Calculated properties

Y4MgFe (F-43m), (100)-oriented surface
functional: r²SCAN
surface energy per unit area: 1.05 J/m2

boron subarsenide (B6As) (Pmna)
functional: diffusion Monte Carlo on cohesion (with LDA's fixed nodes, against r²SCAN+rVV10)
change in cohesive energy on going from DFT to diffusion QMC: -0.26 eV atom⁻¹

Cu3Zn2O5 (P2)
functional: r²SCAN
formation energy: -1.08 eV atom⁻¹

Bi2WO7 (Fmm2)
functional: r²SCAN+rVV10
magnetic moment per atom: 0.00 Bohr magnetons per atom